Simulation summary

| Crystal | System | Functional | d(H–Ga) at the defect (64-atom host supercell, 1 k-point) [Å] |
|---|---|---|---|
| zincblende GaP | hydrogen interstitial defect adjacent to a vacancy on the phosphorus sublattice, charge +2, C3v symmetry | RPBE at r²SCAN's lattice | 1.651 |